Simulation summary

[r²SCAN+rVV10] film of GaAs (110) on RbLaO2 (10-14): work of separation W_sep = 0.576 J/m2, shortest interfacial contact distance = 1.84 Å, interface dipole barrier = 2.04 eV
[r²SCAN+rVV10] film of ScPt (110) on CuAl2 (110): work of separation W_sep = 2.62 J/m2, shortest interfacial contact distance = 2.46 Å, contact potential difference (CPD) = -0.814 eV
[r²SCAN+rVV10 with HSE06 band edges] rhombohedral LaAlO3 (11-20)/Te (10-10): band offset VBM(LaAlO3) − VBM(Te) = -2.70 eV, band offset CBM(LaAlO3) − CBM(Te) = 2.13 eV
[r²SCAN+rVV10] F-43m GaSb(110) on Ia-3d Y3Al5O12(110): shortest interfacial contact distance = 1.92 Å
[r²SCAN+rVV10 with HSE06 band edges] MgS (100) contacted by ScS (100), lattice match 2 (remark: this method failed a lab check: a barrier's change between two metals on one substrate): Schottky barrier to the conduction band = 0.590 eV, Schottky barrier to the valence band = 3.24 eV
[HSE06 + spin-orbit coupling] interface of ZnSe with AlP0.875As0.125, pseudomorphic on GaAs0.34P0.66(110) (remark: this method failed a lab check: barrier for electrons): band offset CBM(AlAs0.125P0.875) − CBM(ZnSe) = -0.261 eV
[r2SCAN] Ti4Y2Ba6O17 (P6_3/mmc, #194): formation energy from the elements = -3.4 eV atom⁻¹
[r²SCAN+rVV10 with HSE06 band edges] Sc2O3 (110) contacted by β-W (110) (remark: this method failed a lab check: a barrier's change between two metals on one substrate): Schottky barrier to the conduction band = 1.54 eV, Schottky barrier to the valence band = 4.14 eV
[r²SCAN+rVV10] film of Ti2Se (110) on LiBr (110): shortest interfacial contact distance = 2.59 Å, interface dipole barrier = 0.794 eV
[r²SCAN+rVV10] I4/mcm Ta2Ni(211) on P42/mnm GeO2(100): shortest interfacial contact distance = 1.90 Å, interface dipole barrier = -1.38 eV
[r²SCAN with HSE06 band edges] Sc3Si5/Si (111) Schottky contact: Schottky barrier to the conduction band = 0.172 eV, Schottky barrier to the valence band = 0.947 eV
[PBEsol] OsW2V2 (I4/mmm, #139): modulus of rigidity (G) = 136 GPa, Young's modulus E = 354 GPa